First-principles data

formula	case	method	remark	E<sub>pot</sub> − E<sub>pot</sub>(slab at rest, projectile at ∞) [eV]
bare Si0.5Ge0.5(100), with buckled dimers (p(2×2))	one impact of a neutral 35 eV Ar atom, incident along the normal, aimed at a point 0.1 Å from the highest atom, which is Ge, on a line that passes 0.09 Å from Ge at the top and 1.84 Å from Ge 1.7 Å below the top, slab at 0 K, at the moment of the greatest force on the projectile	RPBE on r2SCAN geometries	not checked against measurements; one trajectory, not a mean	22.67
(101) face of α-cristobalite SiO<sub>2</sub> hydroxylated with 4.9 single Si–OH per square nanometre	one impact of a neutral 25 eV Ar atom, 0° incidence, line of flight 0.60 Å from H located 0.1 Å above the top and 1.31 Å from O located 0.3 Å under the top, surface temperature 0 K, at the frame of greatest force on the projectile	r²SCAN	not checked against measurements; one trajectory, not a mean	5.25
Si(100)-(2×1), with one H on each dimer atom, after 6.8 exchanges per nm² of H for Cl	one impact of a neutral 25 eV Ar atom, incident along the normal, on a line that passes 1.95 Å from Cl 1.9 Å above the top and 1.23 Å from Si 2.5 Å below the top, slab at 0 K, at the moment of the greatest force on the projectile	PBEsol on r2SCAN geometries	not checked against measurements; one trajectory, not a mean	12.86